Simulation summary

formula & space group & case & lab value & functional & remark & calculated bandgap [eV] \\
\hline
Ga3AlAs3Sb & R3m & +3.6% shear strain between [0001] and [1-100] & - & revTPSS & doubtful: the gap is so narrow that the bands may be crossed or inverted & 0.1 \\
InAl3P3As & Amm2 & at 1 GPa & - & HSE06 hybrid DFT & - & 1.6 \\
orthorhombic Pb$_{2}$Sn$_{2}$SeS$_{2}$Te & Pmmm, orthorhombic & - & - & optB86b-vdW & - & 0.0 \\
rhombohedral strontium sulfide (SrS) & R3m, rhombohedral & - & SrS (Fm-3m): band gap 4.1 eV (298 K) & GW (G0W0 from r²SCAN) & - & 4.3 \\